| Compound | Symmetry | Functional | Frequency of the most intense IR-active phonon [1/cm] | Absolute infrared intensity of the most intense band [km/mol] | Total integrated IR intensity [km/mol] | Highest polar longitudinal optical phonon frequency [1/cm] |
|---|---|---|---|---|---|---|
| BaBOF3 | P2_1/c | r²SCAN | 1080 | 828 | 2980 | 1236 |
| LiLa2TaO6 | P2_1/c | r²SCAN | 271 | 1229 | 10028 | 658 |
| Sc2MoO6 | P4_2/mnm | r²SCAN | 264 | 5222 | 16829 | 789 |
| beta-NiB4O7 | - | r²SCAN+U and HSE06 | 883 | 2270 | 11731 | 1340 |
| Gd7YO12 | I2_12_12_1 | r²SCAN and HSE06 | 264 | 2117 | 16623 | 601 |
| bandylite (Cu[B(OH)4]Cl) | - | r²SCAN and HSE06 | 3501 | 3542 | 8556 | 3584 |
| CaFe2Sb2(PO4)6 | R-3 | r²SCAN+U and HSE06 | 997 | 6859 | 32036 | 1300 |
| Na2CrF4 | P2_1/c | r²SCAN+U and HSE06 | 448 | 282 | 1224 | 554 |
| rhombohedral La2NiMnO6 | R-3 | PBEsol+U | 412 | 2160 | 9281 | 672 |
| Pb2TeO5 | C2/c | r²SCAN | 234 | 1219 | 7237 | 706 |
| Rb2NaMnF6 | I4/mmm | r²SCAN+U and HSE06 | 554 | 807 | 1901 | 614 |
| Ag2HgSiSe2S2 | Fmm2 | r²SCAN | 480 | 825 | 2398 | 511 |
| BaLa2S4 | Pnma | r²SCAN+rVV10 and r²SCAN | 188 | 789 | 3461 | 311 |
| Mg3HgO4 | Pmn2_1 | r²SCAN | 402 | 521 | 4362 | 662 |
| Ge3Si13 | P1 | r²SCAN | 166 | 0.36 | 7.09 | 507 |
| GeF3 | R-3 | r²SCAN | 526 | 525 | 1624 | 654 |